Simulation summary

Calculations on Sr<sub>2</sub>AsCl (R-3m) with mBJ yield a calculated E<sub>g</sub>^dir − E<sub>g</sub> (mBJ) of 0.16 eV.